Simulation summary

crystal	system	theory	remark	result
solid Ru(C5Me5)(C10H11) (C10H11 has SMILES [CH2-]C(C)=Cc1ccccc1)	molecular crystal, space group P21/c, 4 formula units per primitive cell	PBE0-D4//rev-vdW-DF2	the same calculation in rev-vdW-DF2 missed its lab check on differences between like compounds	static-lattice sublimation energy 102.1 kJ mol⁻¹; subl. enthalpy (298 K, ΔE_static − 2RT approximation) 97.2 kJ mol⁻¹; D4 dispersion correction to the static sublimation energy 120.5 kJ mol⁻¹
sublimation Al2(C6H9F3NO)2(Me)4(s) → Al2(C6H9F3NO)2(Me)4(g) (C6H9F3NO has SMILES CC(C)(C)N=C([O-])C(F)(F)F)	molecular crystal, space group P21/c, 2 formula units per primitive cell, an ordered model of a disordered crystal	r²SCAN+rVV10//rev-vdW-DF2	the same calculation in rev-vdW-DF2 missed its lab check on differences between like compounds	static-lattice sublimation energy 134.5 kJ mol⁻¹; subl. enthalpy (298 K, ΔE_static − 2RT approximation) 129.5 kJ mol⁻¹
solid Zr(C13H19)(C7H7) (C13H19 has SMILES C=C(C)[CH-]C1=CCC2CC1C2(C)C, C7H7 has SMILES C1=CC=C[CH-]C=C1)	molecular crystal, space group P212121, 4 formula units per primitive cell	r²SCAN+rVV10//rev-vdW-DF2	the same calculation in rev-vdW-DF2 missed its lab check on differences between like compounds	static-lattice sublimation energy 133.3 kJ mol⁻¹; subl. enthalpy (298 K, ΔE_static − 2RT approximation) 128.4 kJ mol⁻¹
solid Ga2(C11H19N2)(OMe)(Me)4 (C11H19N2 has SMILES CC(C)(C)c1cc(C(C)(C)C)[n-]n1)	molecular crystal, space group P21/c, 4 formula units per primitive cell	r²SCAN-D4//rev-vdW-DF2	the same calculation in rev-vdW-DF2 missed its lab check on differences between like compounds	static-lattice sublimation energy 118.5 kJ mol⁻¹; subl. enthalpy (298 K, ΔE_static − 2RT approximation) 113.5 kJ mol⁻¹; D4 dispersion correction to the static sublimation energy 84.7 kJ mol⁻¹
solid Ni(hfac)2(thf)2	molecular crystal, space group P42/mnm, 2 formula units per primitive cell	r²SCAN+rVV10//rev-vdW-DF2	the same calculation in rev-vdW-DF2 missed its lab check on differences between like compounds	static-lattice sublimation energy 137.3 kJ mol⁻¹; subl. enthalpy (298 K, ΔE_static − 2RT approximation) 132.3 kJ mol⁻¹
solid Mg(C2H12B2N)2(thf) (C2H12B2N has SMILES [BH3-][N+]([BH3-])(C)C)	molecular crystal, space group Cc, 2 formula units per primitive cell	r²SCAN+rVV10//rev-vdW-DF2	the same calculation in rev-vdW-DF2 missed its lab check on differences between like compounds	static-lattice sublimation energy 118.5 kJ mol⁻¹; subl. enthalpy (298 K, ΔE_static − 2RT approximation) 113.5 kJ mol⁻¹
solid Cu(C8H14NO)2 (C8H14NO has SMILES CC([O-])=CC(C)=NC(C)C)	molecular crystal, space group C2/c, 2 formula units per primitive cell	r²SCAN-D4//rev-vdW-DF2	the same calculation in rev-vdW-DF2 missed its lab check on differences between like compounds	static-lattice sublimation energy 115.2 kJ mol⁻¹; molar enthalpy of sublimation at T = 298 K 111.3 kJ mol⁻¹; D4 dispersion correction to the static sublimation energy 75.9 kJ mol⁻¹
sublimation Cu2(C7H12N3)2(s) → Cu2(C7H12N3)2(g) (C7H12N3 has SMILES C1CN=C2[N-]CCCN2C1)	molecular crystal, space group P21/c, 2 formula units per primitive cell	PBE0-D4//rev-vdW-DF2	the same calculation in rev-vdW-DF2 missed its lab check on differences between like compounds	static-lattice sublimation energy 161.7 kJ mol⁻¹; molar enthalpy of sublimation at T = 298 K 159.4 kJ mol⁻¹; D4 dispersion correction to the static sublimation energy 166.9 kJ mol⁻¹
solid Cr(C6H6)2	molecular crystal, space group Pa-3, 4 formula units per primitive cell	r²SCAN+rVV10//rev-vdW-DF2	the same calculation in rev-vdW-DF2 missed its lab check on differences between like compounds	static-lattice sublimation energy 101.0 kJ mol⁻¹; molar enthalpy of sublimation at T = 298 K 96.1 kJ mol⁻¹
solid Ti(C6H6NO)2(NMe2)2 (C6H6NO has SMILES Cc1cccc([O-])n1)	molecular crystal, space group P-1, 2 formula units per primitive cell	r²SCAN-D4//rev-vdW-DF2	the same calculation in rev-vdW-DF2 missed its lab check on differences between like compounds	static-lattice sublimation energy 119.1 kJ mol⁻¹; subl. enthalpy (298 K, ΔE_static − 2RT approximation) 114.1 kJ mol⁻¹; D4 dispersion correction to the static sublimation energy 79.3 kJ mol⁻¹
solid Ni(tmeda)(acac)2	molecular crystal, space group Pc, 2 formula units per primitive cell	PBE0-D4//rev-vdW-DF2	the same calculation in rev-vdW-DF2 missed its lab check on differences between like compounds	static-lattice sublimation energy 104.8 kJ mol⁻¹; subl. enthalpy (298 K, ΔE_static − 2RT approximation) 99.9 kJ mol⁻¹; D4 dispersion correction to the static sublimation energy 121.6 kJ mol⁻¹
the sublimation 1/2 Zn2(C6H14NO)2(Et)2(s) → ZnC8H19NO(g) (C6H14NO has SMILES CC([O-])CCN(C)C)	molecular crystal, space group P-1, 2 formula units per primitive cell	PBE0-D4//rev-vdW-DF2	the same calculation in rev-vdW-DF2 missed its lab check on differences between like compounds; the volume may be wrong, to judge by measurements	static-lattice sublimation energy 144.2 kJ mol⁻¹; molar enthalpy of sublimation at T = 298 K 140.0 kJ mol⁻¹